First-principles data

- h-BN in P63/mmc, O on N's site next to a vacancy of B, at the measured lattice, charge 0, spin 1, about C2v symmetry, nucleus: B with 3 N at 1.44 to 1.45 Å, 3.7 Å from the atom with the most spin, mean of 2 alike, the higher in isotropic coupling's size of 2 such: DD-PBE0 on HSE06 geometries ¹¹B Fermi contact term A_iso 4.59 MHz, dipolar hyperfine coupling T of ¹¹B (A∥ = a_iso + 2T) 0.74 MHz, ¹¹B nuclear quadrupole coupling eQV_zz/h 3.72 MHz, N↑ − N↓ in the atom's Voronoi cell 0.007 electrons